r²SCAN+rVV10 gives H2 adsorbed on methylated amorphous SiO2 (a model of SiOCH), with 2.8 Si-CH3 and 1.4 OH per nm², carrying the product of O-H* + RuCpEt(CO)2 → O-RuEt(CO)2* + CpH (in-plane cell area 1.45 nm²) (remark: not checked against measurements; one patch of a glass that a learned potential made; the adsorbed molecule has a nearly broken bond; the slab may have a lower form) a molecular adsorption energy (negative if bound) of -0.07 eV.
optB88-vdW//r²SCAN+rVV10 predicts that bis(ethylcyclopentadienyl)ruthenium adsorbed on a full inhibitor layer of isopropanol (bound by iPrOH → C3H7O* + ½ H2; 3.8 per nm²), less one molecule per cell, on bare ruthenium(0001) (in-plane cell area 1.57 nm²) (remark: not checked against measurements) has a molecular adsorption energy (negative if bound) of -0.73 eV.